Simulation summary

Crystal	Space group	System	Method	Remark	Formation enthalpy [eV]
Sn3Ge7	Imm2	neutral vacant Ge site (VGe) (site 3 of 7), 30-atom supercell, Sn-rich conditions	LDA	-	2.46
KTl	Cmce	neutral vacant K site (VK) (next to 4 K and 6 Tl), 24-atom supercell, Tl-rich conditions	SevenNet-0 (machine-learned potential)	-	0.20
Ti3Rh2In3	P-62m	neutral In on the Ti site (InTi), 24 atoms per supercell, pure elements as reference	r2SCAN	-	1.35
MnSn2SbO8	Cmmm	neutral vacant Sn site (VSn), 24 atoms per supercell, pure elements as reference	r2SCAN	-	8.85
TiRuAgAl	I-4m2	neutral Ru-on-Ag antisite, 36-atom cell, from the pure elements	r2SCAN+SOC	-	-1.99
MgHf3Pd4	P4/mmm	neutral vacant Hf site (VHf) (site 1 of 3), 32 atoms per supercell, pure elements as reference	r2SCAN	-	1.38
Sn2SSe3	P3m1	neutral Sn on the S site (SnS) (site 1 of 2), 36 atoms per supercell, pure elements as reference	LDA	doubtful: it includes the strain energy of another functional's geometry	1.29
Li5CuO4	C2/m	neutral vacant Li site (VLi) (site 2 of 3), 40 atoms per supercell, pure elements as reference	r2SCAN	-	4.14